First-principles data

We ran r²SCAN+rVV10 on monoclinic HfO₂, space group P21/c, doped with terbium (18.8% of cation sites) and containing 4.69% compensating oxygen vacancies (σ = 0, single SQS configuration, Hf₂₆Tb₆O₆₁) (remark: not checked against measurements) and found that its bulk modulus (Voigt–Reuss–Hill average) is 186 GPa and its VRH shear modulus is 88 GPa.

We ran r²SCAN+rVV10 on the reaction C=C + HBr → C(Br)-CH of one molecule with one C=C bond in a-C:H network whose H atomic fraction is 36% (represented by C₉₆H₅₄) (at one 1.35 Å bond picked for a low transition state, with the attacked C bonded to 1 H and 2 C, and the double bond's other C to 1 H and 2 C at angles of 118° and 125° to the bond) (remark: the glass is a bond-switching model; the highest of 2 saddles) and found that its zero-point energy correction to the transition-state energy relative to the free gas and the empty glass is 0.16 eV.

We ran r²SCAN+rVV10 on the band of the Si-O stretch of OH bonded to Si (mixed with the motion of the slab's own bonds; 4 modes per cell) at the reacting site after the step O-HfCl3* + glycol → O-HfCl2(OCH2CH2OH)* + HCl (earlier: HfCl4 binds at O-H and loses Cl as HCl) on α-cristobalite SiO2(101) with 4.9 single silanols per nm² (1.6 nm² cell) (remark: such values missed their lab check in r2SCAN+rVV10; the product may have lower forms) and found that its position of the band's lowest-lying mode in the harmonic approximation is 950 cm-1 and its position of the band's highest-lying mode in the harmonic approximation is 980 cm-1.

When SiCl₄* → SiCl₃* + Cl* on Ni/Si-terminated NiSi(111) with 1.7 preadsorbed CH₂CHCH₂ per nm² (periodic surface cell of 1.16 square nanometres) is calculated with rev-vdW-DF2 (remark: DFT didn't follow the whole path), the TS Si···Cl distance (bond cleavage) is 2.10 angstrom, the transition-state imaginary-mode wavenumber with immobile slab atoms, sign dropped is 106 cm-1, the net Bader charge of the adsorbate at the transition state is -0.29 e and the ZPE(TS) − ZPE(reactant state) is -0.02 eV.

When an isolated O atom on a single MoTe₂ layer is calculated with rev-vdW-DF2 (remark: not checked against measurements), the adatom binding energy relative to the free atom (negative = bound) is -3.055 eV.

We ran DFT-r2SCAN on an In atom (bonded to 6 O; 3.01 Å from the defect) at interstitial H (charge +1; as a hydroxyl; nearest metals Zn at 2.5 Å, In at 2.8 Å, In at 2.9 Å, In at 3.0 Å and In at 3.0 Å) in a-In–Ga–Zn–O with cation ratio In:Ga:Zn = 10:1:1 (remark: not checked against measurements; a learned potential made the glass; the structure isn't a minimum in HSE06; includes a lasting rearrangement of the glass; without the cell's charged background, about 0.2 eV higher per unit of positive charge; with the core hole its sign may differ) and found that its initial-state contribution to the In 1s binding energy shift from the average over In atoms in the defect-free film is -0.12 eV and its defect-induced initial-state shift in the In 1s binding energy of the same atom is 0.30 eV.

We ran r²SCAN with semicore states on an O atom (bonded to 2 Ga and 1 Zn at 1.85 to 1.87 Å) in amorphous In-Ga-Zn oxide (In:Ga:Zn = 1:4:1) (defect-free, quenched sample 7) (remark: such values missed their lab check; a learned potential made the glass) and found that its ¹⁷O QCC (C_Q) is 4.26 MHz.

When the reaction Al(C2H5)(acac)* → Al(acac)* + C2H5* on Al-terminated Ni2Al3(10-11) (acac: acetylacetonate) is calculated with harmonic transition-state theory on r²SCAN+rVV10//rev-vdW-DF2 (remark: the same calculation in rev-vdW-DF2 missed its lab check on barriers; the saddle has no imaginary mode on a rigid slab), the log₁₀ of the forward rate constant kf (s⁻¹) at 200 °C is 4.2, the log₁₀ of the forward rate constant kf (s⁻¹) at 300 °C is 5.5, the log₁₀ of the forward rate constant kf (s⁻¹) at 400 °C is 6.4 and the log₁₀(k_−1/s⁻¹), reverse step, per site with θ = 1 for each reacting adsorbate, T = 300 °C is 8.8.

When BH₂I on Mo(111) is calculated with detailed balance with unit sticking on rev-vdW-DF2 (remark: this method missed its lab check on binding energies; some starts fell apart, so it may be short-lived), the log10 of the rate constant for desorption in s⁻¹ at 200 °C is 9.1, the log10 of the rate constant for desorption in s⁻¹ at 300 °C is 10.1 and the log10 of the rate constant for desorption in s⁻¹ at 400 °C is 10.8.

When an O atom (bonded to C, and to Hf of the surface; O-C 1.27 Å, O-surface Hf 2.17 Å) of intact adsorbed W(CO)6 on bare, unpassivated (-111) surface of the monoclinic polymorph of HfO₂ (at a coverage of 0.76/nm²) is calculated with HSE06 ΔSCF on r²SCAN+rVV10 geometries (remark: its lab check passed, but had no case like this), the O 1s binding energy (referenced to the vacuum level of the adsorbate-free surface, calibrated to one measured line) is 536.49 eV and the XPS chemical shift of O 1s from the substrate component is 1.01 eV.

When C₂H₅(ads) on Ru(0001) at a preadsorbed hfac coverage of 1.3 nm⁻² (1.59 nm² cell, hfac: hexafluoroacetylacetonate) is calculated with rev-vdW-DF2 (remark: this method missed its lab check on clean surfaces), the formation energy referenced to gas-phase CH₄ and H₂ is 0.59 eV.

When the elementary step O₂* → 2O* on Ir(211) in the presence of 1.8 CH₂CHCH₂* per nm² (periodic surface cell of 1.09 square nanometres) is calculated with harmonic transition-state theory on RPBE//rev-vdW-DF2 (remark: no saddle was found on the path), the log₁₀ of the forward rate constant kf (s⁻¹) at 200 °C is 12.9, the log₁₀ of the forward rate constant kf (s⁻¹) at 300 °C is 13.0, the log₁₀ of the forward rate constant kf (s⁻¹) at 400 °C is 13.1 and the log₁₀(k_−1/s⁻¹), reverse step, per site with θ = 1 for each reacting adsorbate, T = 300 °C is -7.7.

When one Si atom on free-standing monolayer 1H-MoS2 with two S vacancies, one in each face and as close as they can be is calculated with transition-state theory on RPBE-D3(0) on r²SCAN+rVV10 geometries (remark: not checked against measurements; bonds of the sheet break open; only between two bound sites, not for getting free; assumes that the spin changes freely; rough, by a factor of ten or more; no tunnelling), the decimal logarithm of the 25 °C crossing rate in s⁻¹ over the through-sheet barrier from the as-landed state is -31.9 and the decimal logarithm of the 400 °C crossing rate in s⁻¹ over the through-sheet barrier from the as-landed state is -7.0.

When an O atom (bonded to 3 Hf at 2.02 to 2.07 Å; 5.0 Å from the defect's centre; 4.8 Å into the amorphous HfO2 from the other interface) at an O vacancy (charge 0; 4.2 Å into the amorphous HfO2 from the interface) in a stack of amorphous HfO₂ on single-layer MoS₂ is calculated with HSE06 on HSE06+D3(BJ) geometries (remark: one small model of the interface), the ground-state IAO charge of O is -0.74 e.

We ran r²SCAN+rVV10//rev-vdW-DF2 on H₂ adsorbed on a MnP-type RhSi(011) slab (axes b < a < c), Si-terminated and precovered with 18.9 F per nm² (periodic surface cell of 1.58 square nanometres) (remark: the same calculation in rev-vdW-DF2 missed its lab check on clean surfaces; the surface itself rearranges; the layer rearranges into a lower form than its reference; an adsorbed state may be short-lived; the layer has a lower arrangement that the search missed; may include a further rebuilding of the surface) and found that its ΔE_ads (negative for stable adsorption) is -0.06 eV and its adsorption energy difference from the bare surface (positive if weaker) is 0.00 eV.

When polar orthorhombic (Pca21) Hf₀.₅Zr₀.₅O₂ with Ba on 3.12% of the cation sites and compensating vacancies on 1.56% of the O sites ((001) epitaxial film, biaxial strain of -1%, alloy modelled by one Zr₁₆Hf₁₅BaO₆₃ SQS, spatially uniform switching by oxygen transit through the metal planes, via Pbcm) is calculated with HSE06 on r²SCAN+rVV10 geometries (remark: not checked against measurements), the ferroelectric switching energy barrier is 163.2 meV per formula unit.

We ran r²SCAN with a full core hole on an O atom (neighbours Zn at 1.97 Å (which has 4 O), In at 2.18 Å (5 O), In at 2.20 Å (6 O), In at 2.25 Å (6 O)) in a-In–Ga–Zn–O with cation ratio In:Ga:Zn = 5:1:3 (defect-free, melt-quenched sample 5, broadened by 1 eV, energy scale aligned to the experimental peak of ZnO) (remark: such values missed their lab check; a learned potential made the glass) and found that its O K-edge XANES onset energy at σ = 0.25 Mb is 531.81 eV, its centre of gravity of the oxygen K-edge X-ray absorption spectrum over 528–548 eV is 538.18 eV, its E_peak (O K-edge XAS, peak 1 of 3) is 534.2 eV, its O K-edge XAS peak position (peak 2 of 3) is 536.3 eV and its position of the 3rd of 3 oxygen K-edge X-ray absorption peaks is 538.2 eV.

When an O atom (of a hydroxyl; neighbours Zn at 2.01 Å (which has 4 O), Zn at 2.01 Å (5 O), Zn at 2.04 Å (4 O); H at 0.971 Å; 0.97 Å from the defect) at interstitial H (charge +1; as a hydroxyl; nearest metals Zn at 2.2 Å, Zn at 2.3 Å, Zn at 2.5 Å, Zn at 2.7 Å and Zn at 2.7 Å) in amorphous oxide of In and Zn in the atomic ratio 1:3 (spectrum broadened by 1 eV, photon energies calibrated using the experimental ZnO peak) is calculated with r²SCAN with a full core hole (remark: not checked against measurements; a learned potential made the glass), the σ_peak (O K-edge absorption, 1st of 2 peaks) is 1.22 Mb and the absolute height of the 2nd of 2 peaks in the oxygen K-edge absorption spectrum is 0.52 Mb.

We ran HSE06 on r²SCAN geometries on Mg-doped InAlP₂ (P-4m2, 1.4×10²¹ cm⁻³, 12.5% of Al sites substituted) (neutral dopants arranged periodically in an ordered alloy, fixed undoped r2SCAN cell, without spin-orbit interaction) (remark: not checked against measurements) and found that its doped-to-undoped band velocity ratio at the Fermi surface, corrected for supercell band folding is 0.97, its band-unfolding weight on the Fermi surface is 82 %, its Mg-projected weight of the band at EF is 0.9 % and its fraction of the band on the replaced host atom prior to doping, at the Fermi surface is 0.7 %.

We ran DFT-HSE06 on an N vacancy with 2 H atoms added near the interface between Al₂O₃ and GaN(0001) (depth 4.1 Å in the GaN, Ga-polar (0001) face against Al₂O₃, interface 1) (remark: one site in one model; not checked against measurements) and found that its binding energy (positive if bound) relative to 2 separate atoms of interstitial H 5.1 Å into the GaN (Fermi level at the VBM of GaN) is -0.95 eV, its binding energy (positive if bound) relative to 2 separate atoms of interstitial H 5.1 Å into the GaN (Fermi level at mid-gap of GaN) is 1.42 eV and its binding energy (positive if bound) relative to 2 separate atoms of interstitial H 5.1 Å into the GaN (Fermi level at the CBM of GaN) is 2.92 eV.

When C on Si's site with added H near the interface of pseudomorphic Si0.75Ge0.25 on Si(001) (Si₀.₇₅Ge₀.₂₅ side of interface 1, d = 3.4 Å) is calculated with DFT-r2SCAN (remark: one site in one model; one charge is only metastable; the same calculation in HSE06 missed its lab check), the E(+1/0) − EV, with EV of Si₀.₇₅Ge₀.₂₅ is -0.24 eV.

We ran r²SCAN+rVV10 with HSE06 band edges on Li on Pb's site in rock-salt PbSe in Fm-3m (in the growth that favours it most, with chemical potentials relative to the elements of -2.13 eV for Li and -1.33 eV for Pb) (remark: not checked against measurements) and found that its charge-state -1 formation energy (EF at the VB maximum) is 0.28 eV and its energy of defect formation with the Fermi level at the gap centre is -0.08 eV.

When polar orthorhombic HfO₂ (space group Pca2_1) with compensating V_O on 3.12% of O sites and Y on 12.5% of cation sites, the dopants filling adjacent cation planes normal to the b axis in turn (stress-free Hf₂₈Y₄O₆₂ cell, monodomain, 1 = long axis, 3 = polarization direction with fluorite as the nonpolar reference) is calculated with DFT-HSE06 (remark: not checked against measurements), the C44 is 81 GPa, the C55 is 64 GPa and the C66 is 103 GPa.

When the first transition state in the aqueous cleavage of the Si-O bond of SiF-O at a bridgehead of the cage Si(OSiH2O)3SiH (a cluster model of SiO2) by HF (3 further explicit waters, etchant at 1 mol/L, associative path; at this point: Si-F forms and H transfer) is calculated with ωB97M-V/SMD//B3LYP-D4, the bond order (Wiberg) of the Si–O linkage to the departing fragment is 0.71, the IAO charge on the central Si atom is 1.97 e, the IAO-derived partial atomic charge on the O being displaced is -1.01 e and the Wiberg bond index of the forming Si–F bond is 0.19.

We ran RPBE-D3(0) on r²SCAN+rVV10 geometries on one O atom on free-standing monolayer h-BN with a four-atom hole (one N and its three neighbours) whose 6 rim atoms are replaced by O (transition-state structure for through-plane transport) (remark: the top is that of leaving the landing site, not of the opening itself; changing places with one of the sheet's atoms may be far easier) and found that its total spin moment Ms is 2 Bohr magnetons.

We ran rev-vdW-DF2 on Zr(CH3NCH2)(N(CH3)2)3 adsorbed on Al-terminated D023-ZrAl3(110) (remark: this method missed its lab check) and found that its formation energy taking Zr(s), CH₄(g), NH₃(g) and H₂(g) as the reference states is 3.32 eV.

When a Be substitutional next to a S substitutional (Be(C)–S(C)) in C (carbon) in Fd-3m, No. 227 (ground-state configuration in each charge state) is calculated with DFT-r2SCAN, the relaxation volume in charge state -1 with the Fermi level at the valence band maximum is 11.5 Å3, the trace of the relaxation volume tensor for q = -1, EF at the CBM is 10.7 Å3, the biaxial strain coefficient of the defect formation energy ((001) plane, tensile positive), lowest value over all orientations, charge state -1, Fermi energy at the valence-band edge is -616 meV/%, the (dE_f/dε_∥)_max over orientations, (001) biaxial strain, tension positive, q = -1, EF = E_VBM is -559 meV/%, the rate of change of the formation energy with uniaxial-stress tensile strain along [110], q = -1, Fermi energy at the valence band edge, lowest value over orientations is -313 meV/% and the max. dE_f/dε over orientations (uniaxial stress ∥ [110], tensile ε > 0, q = -1, EF = E_VBM) is -238 meV/%.

We ran HSE06 on r²SCAN+rVV10 geometries on (In, Gd) co-doped layered hexagonal AlN with 8.33% In and 8.33% Gd on the cation sites, layers held flat (σ = 0, single SQS configuration, Al₄₀In₄Gd₄N₄₈) (remark: not checked against measurements; 4f levels left out) and found that its VBM relative to wurtzite, aligned at the anions is 0.91 eV and its conduction band minimum relative to that of the wurtzite phase, anion-aligned is 0.23 eV.

When gaseous Ti(SiMe3)(OMe)3 (name: trimethoxo(trimethylsilyl)titanium) is calculated with G0W0@ωB97X-D3(BJ)//ωB97X-D3(BJ) (remark: not checked against measurements), the vertical ionization energy from occupied level 7 (counted from the HOMO, degenerate levels as one) is 13.3 eV, the vertical ionization energy from occupied level 8 (counted from the HOMO, degenerate levels as one) is 14.0 eV, the vertical ionization energy from occupied level 9 (counted from the HOMO, degenerate levels as one) is 15.1 eV, the vertical ionization energy from occupied level 10 (counted from the HOMO, degenerate levels as one) is 15.1 eV, the vertical ionization energy from occupied level 11 (counted from the HOMO, degenerate levels as one) is 15.3 eV and the vertical ionization energy from occupied level 12 (counted from the HOMO, degenerate levels as one) is 15.5 eV.

When the gas-phase reaction RuCl₄ + HCOOH → Ru(HCOO)Cl₃ + HCl is calculated with ωB97X-D3(BJ), the newly formed H–Cl bond distance in product 2 is 1.28 angstrom and the Mayer bond order (MBO) of the newly formed H–Cl bond in the second product is 0.99.

When the oxidative addition of N₂H₄ at the Rh centre of Rh(Me-amd)(CO)₂ in the gas phase to yield Rh(Me-amd)(NH₂)₂(CO)₂ (Me-amd: N,N'-dimethylacetamidinate) is calculated with PW6B95-D3(BJ)//ωB97X-D3(BJ) (remark: the same calculation in ωB97M-V missed its lab check on activation energies; spin-contaminated), the singlet TS enthalpy relative to isolated reactants (T = 298 K) is 200.3 kJ mol⁻¹.

We ran ωB97M-V//ωB97X-D3(BJ) on the gas-phase conversion of CoCl₂ to Co(SiH₃)Cl via silylation by Si₂H₆ with release of SiH₃Cl (remark: not checked against measurements) and found that its H(TS) − H(separated reactants) at 298 K on the quartet path is 79.3 kJ mol⁻¹.